According to AMSET without the carriers' screening of phonons (r2SCAN's bands fitted to HSE06's, with spin-orbit coupling), tetragonal Ag₂ZnSiTe₄ (I4̄2m) has a relative contribution of polar optical phonons to electron scattering in the pure crystal at 300 K of 95 %, a ratio of the maximum n-type power factor along the best axis to the worst-axis power factor at the same carrier concentration (AMSET, 300 K) of 1.3, an AMSET-calculated best-axis power factor (PF) at 300 K, maximized over electron concentration of 9.2 μW/(cm K²), an n-type electrical conductivity from AMSET at a carrier density of 10¹⁹ cm⁻³ and T = 300 K of 506 S/cm and an AMSET-calculated mobility at 300 K for an electron concentration of 10¹⁹ cm⁻³ of 316 cm²/(V s). According to r2SCAN, tetragonal Bi₂OSe₂ (P4/nmm) (temperature: 300, carriers: electrons, doping: 19) has a relative contribution of polar optical phonons to electron scattering in the pure crystal at 300 K of 92 %, an intrinsic electron–polar-phonon scattering rate at 300 K of 57.4 per ps, an electron DP constant of 5.3 eV and an AMSET input high-frequency relative permittivity of 16.7. According to AMSET without the carriers' screening of phonons (r2SCAN's bands fitted to HSE06's, with spin-orbit coupling), AgScSe2 (P-3m1) has a relative contribution of polar optical phonons to electron scattering in the pure crystal at 300 K of 99 %, a ratio of the maximum n-type power factor along the best axis to the worst-axis power factor at the same carrier concentration (AMSET, 300 K) of 2.9, an AMSET-calculated best-axis power factor (PF) at 300 K, maximized over electron concentration of 14.4 μW/(cm K²), an n-type electrical conductivity from AMSET at a carrier density of 10¹⁹ cm⁻³ and T = 300 K of 43 S/cm and an AMSET-calculated mobility at 300 K for an electron concentration of 10¹⁹ cm⁻³ of 27 cm²/(V s). According to AMSET without the carriers' screening of phonons (r2SCAN's bands fitted to HSE06's, with spin-orbit coupling), Cd4ZnSe5 (R3m) has a relative contribution of polar optical phonons to electron scattering in the pure crystal at 300 K of 96 %, a ratio of the maximum n-type power factor along the best axis to the worst-axis power factor at the same carrier concentration (AMSET, 300 K) of 1.0, an AMSET-calculated best-axis power factor (PF) at 300 K, maximized over electron concentration of 2.8 μW/(cm K²), an n-type electrical conductivity from AMSET at a carrier density of 10¹⁹ cm⁻³ and T = 300 K of 355 S/cm and an AMSET-calculated mobility at 300 K for an electron concentration of 10¹⁹ cm⁻³ of 222 cm²/(V s). According to AMSET without the carriers' screening of phonons (r2SCAN's bands fitted to HSE06's, with spin-orbit coupling), tetragonal Ga₂GeTe (I4̄2d) has a relative contribution of polar optical phonons to electron scattering in the pure crystal at 300 K of 89 %, a ratio of the maximum n-type power factor along the best axis to the worst-axis power factor at the same carrier concentration (AMSET, 300 K) of 1.2, an AMSET-calculated best-axis power factor (PF) at 300 K, maximized over electron concentration of 9.4 μW/(cm K²), an n-type electrical conductivity from AMSET at a carrier density of 10¹⁹ cm⁻³ and T = 300 K of 2020 S/cm and an AMSET-calculated mobility at 300 K for an electron concentration of 10¹⁹ cm⁻³ of 1261 cm²/(V s). According to AMSET without the carriers' screening of phonons (r2SCAN's bands fitted to HSE06's, with spin-orbit coupling), monoclinic Cu₂ZnGeTeS₃ (Cm) has a relative contribution of polar optical phonons to electron scattering in the pure crystal at 300 K of 94 %, a ratio of the maximum n-type power factor along the best axis to the worst-axis power factor at the same carrier concentration (AMSET, 300 K) of 1.4, an AMSET-calculated best-axis power factor (PF) at 300 K, maximized over electron concentration of 9.0 μW/(cm K²), an n-type electrical conductivity from AMSET at a carrier density of 10¹⁹ cm⁻³ and T = 300 K of 385 S/cm and an AMSET-calculated mobility at 300 K for an electron concentration of 10¹⁹ cm⁻³ of 241 cm²/(V s).